According to r2SCAN, neutral V_Ge (site 2 of 2) in BaIr₄Ge₆ [I4̄2m, tetragonal] (33 atoms per supercell) has a mean radial displacement of the defect's first coordination shell (positive outward) of -0.016 angstrom and a maximum change in position of a host atom of 2.695 angstrom.

At the r2SCAN level, neutral Vac_V in VOs [Pm3̄m, cubic] (32 atoms per supercell) shows a mean radial displacement of the defect's first coordination shell (positive outward) of -0.006 angstrom and a maximum change in position of a host atom of 0.086 angstrom.

At the r2SCAN+D3(BJ) level, neutral In_Ga (site 2 of 3) in In₃Ga₃Se₅Te [P3m1, trigonal] (48 atoms per supercell) shows a mean radial displacement of the defect's first coordination shell (positive outward) of 0.133 angstrom and a maximum change in position of a host atom of 0.150 angstrom.

At the r2SCAN level, neutral V_O (next to 1 Mn and 1 W) in Ba₃Mn₂WO₉ [P3̄m1, trigonal] (30 atoms per supercell) shows a mean radial displacement of the defect's first coordination shell (positive outward) of 0.107 angstrom and a maximum change in position of a host atom of 0.150 angstrom.

According to HSE06, neutral V_Cl in KHClI [Pm, monoclinic] (32 atoms per supercell) has a mean radial displacement of the defect's first coordination shell (positive outward) of -0.335 angstrom and a maximum change in position of a host atom of 0.615 angstrom.

According to r2SCAN, a neutral N vacancy (next to 6 Hf) in Hf3Ti2C2N3 [R-3m] (40-atom cell) has a mean radial displacement of the defect's first coordination shell (positive outward) of 0.022 angstrom and a maximum change in position of a host atom of 0.031 angstrom.

At the r2SCAN level, a neutral Sc vacancy in Y2ScGa2 [P4/mbm] (30-atom cell) shows a mean radial displacement of the defect's first coordination shell (positive outward) of 0.163 angstrom and a maximum change in position of a host atom of 0.165 angstrom.

At the r2SCAN level, neutral V_N in ZnHfN₂ [I4̄2d, tetragonal] (32 atoms per supercell) shows a mean radial displacement of the defect's first coordination shell (positive outward) of -0.087 angstrom and a maximum change in position of a host atom of 0.108 angstrom.

According to r2SCAN, a neutral Zn-on-Rh antisite in HfRh2Zn [P4/mmm] (32-atom cell) has a mean radial displacement of the defect's first coordination shell (positive outward) of 0.011 angstrom and a maximum change in position of a host atom of 0.064 angstrom.

At the r2SCAN level, neutral V_Ni (6-fold site) in CuCo₃Ni₂S₈ [R3m, rhombohedral] (28 atoms per supercell) shows a mean radial displacement of the defect's first coordination shell (positive outward) of 0.015 angstrom and a maximum change in position of a host atom of 0.087 angstrom.

At the r2SCAN level, neutral Vac_V (next to 8 V) in V₃Ir [Fm3̄m, cubic] (32 atoms per supercell) shows a mean radial displacement of the defect's first coordination shell (positive outward) of -0.037 angstrom and a maximum change in position of a host atom of 0.037 angstrom.

According to r2SCAN, a neutral Ag vacancy in Zr2AgIn [I4/mmm] (32-atom cell) has a mean radial displacement of the defect's first coordination shell (positive outward) of -0.012 angstrom and a maximum change in position of a host atom of 0.047 angstrom.

According to r2SCAN, neutral As_Al in In₅AlAs₆ [P1̄, triclinic] (48 atoms per supercell) has a mean radial displacement of the defect's first coordination shell (positive outward) of 0.049 angstrom and a maximum change in position of a host atom of 0.068 angstrom.

According to r2SCAN+rVV10, neutral V_Sn (site 1 of 2) in TiSn₂Pt₂Se₁₀ [P3m1, trigonal] (45 atoms per supercell) has a mean radial displacement of the defect's first coordination shell (positive outward) of -0.274 angstrom and a maximum change in position of a host atom of 2.037 angstrom.

According to r2SCAN, a neutral S vacancy in NaPdPS4 [Fmmm] (28-atom cell) has a mean radial displacement of the defect's first coordination shell (positive outward) of -0.098 angstrom and a maximum change in position of a host atom of 0.370 angstrom.

According to r2SCAN, neutral V_Na (site 2 of 2) in Na₂LiTlCl₆ [R3, rhombohedral] (40 atoms per supercell) has a mean radial displacement of the defect's first coordination shell (positive outward) of 0.009 angstrom and a maximum change in position of a host atom of 0.292 angstrom.